First-principles data

Ni₅Al₆ in Immm | linear response in r²SCAN | dimensionless e-ph coupling constant 0.26
ScTi₂N₂ in Immm | linear response in r²SCAN | dimensionless e-ph coupling constant 0.53
TbCoSi₂ in Cmcm | linear response in r²SCAN | dimensionless e-ph coupling constant 0.48
Ta13W3 in Amm2 | linear response in r²SCAN | dimensionless e-ph coupling constant 0.77
Tm₂RuZn₃ in R3̄m | linear response in r²SCAN | dimensionless e-ph coupling constant 0.42
D022 HfGa₃ | linear response in r²SCAN | dimensionless e-ph coupling constant 0.30
Sc2Hf3N4 in P-3m1 | linear response in r²SCAN | dimensionless e-ph coupling constant 0.47
Zr₂RuGa₃ in Pm | linear response in r²SCAN | dimensionless e-ph coupling constant 0.91
Mo₃Al₂Si₄ in C222, spin-orbit: if heavy | linear response in r²SCAN | dimensionless e-ph coupling constant 0.39
ScAlGe in Cmcm | linear response in r²SCAN | dimensionless e-ph coupling constant 0.33
Sr₃Ga₃Al in C2/m | linear response in r²SCAN | dimensionless e-ph coupling constant 0.46
CuGePSe in R3m | linear response in r²SCAN | dimensionless e-ph coupling constant 0.14
B20 TcSi | linear response in PBEsol | dimensionless e-ph coupling constant 0.48
ZrMoP in P4/nmm | linear response in PBEsol | dimensionless e-ph coupling constant 0.60
Sc₅CO₅ in C2/m | linear response in r²SCAN | dimensionless e-ph coupling constant 0.26
Y3HgTe2 in Immm | linear response in PBEsol | dimensionless e-ph coupling constant 0.27
Zr3SiO in Cmcm | linear response in r²SCAN | dimensionless e-ph coupling constant 0.29
Sr₂Cu₆P₅ in I4/mmm | linear response in r²SCAN | dimensionless e-ph coupling constant 0.39
RhAs in Pnma | linear response in PBEsol | dimensionless e-ph coupling constant 0.41
Ti₅ON₄ in Immm | linear response in PBEsol | dimensionless e-ph coupling constant 1.00
LaRuSi₃ in I4mm | linear response in r²SCAN | dimensionless e-ph coupling constant 0.47
SrRh₂Ga₃ in Cmcm | linear response in r²SCAN | dimensionless e-ph coupling constant 0.37
Sc₂TcGe₂ in P4/mbm | linear response in r²SCAN | dimensionless e-ph coupling constant 0.64
Ti₃CuO in Cmcm | linear response in r²SCAN | dimensionless e-ph coupling constant 0.58